Computed values

BEEF-vdW run on ordered Ti3Mo0.5W1.5Al in I4mm, no. 107 finished: formation energy per atom = -0.2 eV atom⁻¹
rVV10 run on VSn2I6 in C2/m, no. 12 finished: formation energy per atom = -0.8 eV atom⁻¹
PBEsol run on Ta8Ga in I4/mmm finished: formation energy per atom = 0.0 eV atom⁻¹
PET-OMAD-S (machine-learned potential) run on WRu3Cu2 in P4/mmm finished: formation energy per atom = 0.3 eV atom⁻¹
MACE-MPA-0 (machine-learned potential) run on HInSe2 in R3m, no. 160 finished: formation energy per atom = -0.3 eV atom⁻¹
LDA run on KZn2BS3Cl2 in R32 finished: formation energy per atom = -1.0 eV atom⁻¹
optB88-vdW run on ordered Hf0.5Ti0.5Te2 in P2/m, no. 10 finished: formation energy per atom = -0.8 eV atom⁻¹
HSE06 run on CaPt2P4 in I4/mmm, no. 139 finished: formation energy per atom = -0.6 eV atom⁻¹
HSE06+D3(BJ) run on ordered La2GeBr1.5Cl0.5 in Cm, no. 8 (remark: doubtful: it includes the strain energy of another functional's geometry) finished: formation energy per atom = -1.8 eV atom⁻¹
HSE06 run on CuAlTe2 in R-3m, no. 166 (remark: doubtful: it includes the strain energy of another functional's geometry) finished: formation energy per atom = -0.2 eV atom⁻¹
r²SCAN run on orthorhombic Ba2SiO4 in Pnma, no. 62 finished: formation energy per atom = -3.3 eV atom⁻¹; vs experiment: formation enthalpy = -2287.8 kJ/mol (298 K)
LDA run on Ta3Cu2Al3 in P3m1, no. 156 (remark: doubtful: it includes the strain energy of another functional's geometry) finished: formation energy per atom = 0.0 eV atom⁻¹
revTPSS run on Ti2NbC in C2/m, no. 12 (remark: doubtful: it includes the strain energy of another functional's geometry) finished: formation energy per atom = -0.5 eV atom⁻¹
RPA@r2SCAN run on KNaSbH in P3m1, no. 156 finished: formation energy per atom = -0.3 eV atom⁻¹
SevenNet-0 (machine-learned potential) run on Cs2AuCuSe2 in C2/m, no. 12 finished: formation energy per atom = -0.8 eV atom⁻¹
MS-PBEl run on NbCd2 in P6/mmm finished: formation energy per atom = 0.3 eV atom⁻¹
r²SCAN run on Al4NPSbAs in I-4, no. 82 finished: formation energy per atom = -0.6 eV atom⁻¹
LDA run on ordered Mg0.25Cd0.75Te in P3m1, no. 156 finished: formation energy per atom = -0.5 eV atom⁻¹
r²SCAN run on AgCuIn2Bi2 in F222, no. 22 finished: formation energy per atom = 0.1 eV atom⁻¹
vdW-DF2 run on Mo2TiC3 in I4/mmm, no. 139 finished: formation energy per atom = -0.3 eV atom⁻¹
LDA run on TiSi2C3 in P3m1 (remark: doubtful: it includes the strain energy of another functional's geometry) finished: formation energy per atom = -0.1 eV atom⁻¹
vdW-DF2 run on Sc2Si3 in Fdd2, no. 43 (remark: doubtful: it includes the strain energy of another functional's geometry) finished: formation energy per atom = -0.3 eV atom⁻¹
LAK run on WAlC2 in P3m1, no. 156 finished: formation energy per atom = 0.3 eV atom⁻¹
PET-OMAD-S (machine-learned potential) run on Ti2WC2Si in P6_3mc, no. 186 finished: formation energy per atom = -0.7 eV atom⁻¹
PBEsol+D3(BJ) run on Al4PN2Sb in P-4m2, no. 115 finished: formation energy per atom = -0.6 eV atom⁻¹
PBEsol run on LaY4Si2O12 in C2/m, no. 12 finished: formation energy per atom = -3.3 eV atom⁻¹
r²SCAN run on Sr2CdPbS4 in P2/m, no. 10 finished: formation energy per atom = -1.6 eV atom⁻¹
r²SCAN run on AgAu5Ga2 in I4/mmm finished: formation energy per atom = 0.0 eV atom⁻¹
r2SCAN+D3(BJ) run on BaZrS3 in Cmmm, no. 65 finished: formation energy per atom = -2.2 eV atom⁻¹
LDA run on Hf8Rh2AgAu in I4/mmm, no. 139 finished: formation energy per atom = -0.5 eV atom⁻¹
r²SCAN run on Ta2CSi in Pmc2_1, no. 26 finished: formation energy per atom = -0.2 eV atom⁻¹
r²SCAN run on FeTaTeSe2 in Pm (remark: not the ground state; doubtful: it includes the strain energy of another functional's geometry) finished: formation energy per atom = -0.6 eV atom⁻¹